Within binary-encounter-Bethe (BEB) theory on Hartree-Fock orbitals with an ωB97M-V threshold, gaseous tBuNHNH2 (name: tert-butylhydrazine) (remark: not checked against measurements) is found to have an electron energy E<sub>max</sub> at peak ionization cross section of 78 eV.

the NH<sub>2</sub>-covered Si-terminated C49-TiSi<sub>2</sub>(021) surface (cell axes a < c < b) (1.36 nm² cell) was studied in rev-vdW-DF2 (remark: the surface itself rearranges; may be far too high, as forms that rebuild the surface were set aside), where its WF at 16.2 per nm² equals 2.08 eV and its Bader net charge per adsorbed species (mean) at 16.2/nm² equals -0.78 e.

the gas-phase dissociative ionization e⁻ + MoO2(NMe2) → MoO(NMe2) + O⁺ + 2 e⁻ was studied in ωB97M-V//ωB97X-D3(BJ) (remark: not checked against measurements), where its 0 K thermochemical limit for the reaction equals 20.30 eV.

Within ωB97X-D3(BJ), the post-reaction complex of the ligand exchange MoO<sub>2</sub>F<sub>2</sub> + Zn(C<sub>2</sub>H<sub>5</sub>)<sub>2</sub> → MoO<sub>2</sub>(C<sub>2</sub>H<sub>5</sub>)F + Zn(C<sub>2</sub>H<sub>5</sub>)F in the gas phase (singlet) is found to have a S<sub>rel</sub> (298 K, 1 bar, separated reactants as zero) of -172.4 J/(mol K), an O···Zn separation in the additional bonding contact between the reactants of 2.05 angstrom, a Mayer bond order of the additional O–Zn bond between the two reactants of 0.36 and a Hirshfeld charge of the first reactant fragment of -0.32 e.

An O atom (bonded to C, and to Rh of the surface; one of 3 alike) of intact adsorbed dicobalt hexacarbonyl tert-butylacetylene on adsorbate-free Rh(111) (coverage 1.01 per nm²) was studied in r2SCAN+rVV10 (remark: at best metastable, as a reacted form is lower), where its d(O–C) equals 1.23 angstrom, its r(O_ads–Rh_surf) equals 2.19 angstrom and its height above the topmost non-hydrogen atom of the adsorbate-free surface equals 2.1 angstrom.

the reaction 1/2 Rh(s) + N2O(g) → 1/2 RhO2(s) + N2(g) was studied in RPBE//rev-vdW-DF2 (remark: not checked against measurements), where its E<sub>elec</sub>(products) − E<sub>elec</sub>(reactants) equals -1.31 eV, its reaction free energy at 200 °C with each gas at 1 bar equals -1.25 eV, its reaction free energy at 300 °C with each gas at 1 bar equals -1.23 eV and its reaction free energy at 400 °C with each gas at 1 bar equals -1.21 eV.

Within r2SCAN+rVV10, a surface Co atom (bonded to H and 9 Co, and to Si of the adsorbate; 0.1 Å above the adsorbate-free surface's top heavy atom; one of 6 alike) beside reacted trisilylamine (split into H8NSi3 (on Co) and H (on Co)) on adsorbate-free Co(0001) (coverage 1.19 per nm²) (remark: other products may be lower) is found to have a d(Co–H) of 1.59 angstrom, a shortest Co-Co bond distance of 2.40 angstrom, a largest bonded Co–Co distance of 2.54 angstrom and a surface–adsorbate Co–Si bond length of 2.27 angstrom.

Within r2SCAN on HSE06 geometries, the N<sub>O</sub>–Cu<sub>i</sub> complex in low quartz (SiO<sub>2</sub>) (charge -1, spin 1/2, about C1 symmetry, nucleus: O with 2 Si at 1.60 to 1.71 Å, 2.74 Å from the atom with the most spin) (remark: this charge is never the stable one; in a test radical the isotropic part was over 25% off the all-electron value) is found to have a ¹⁷O A<sub>iso</sub> of -94.8 MHz and an axial component of the ¹⁷O hyperfine tensor, (A∥ − A<sub>iso</sub>)/2 of -21.6 MHz.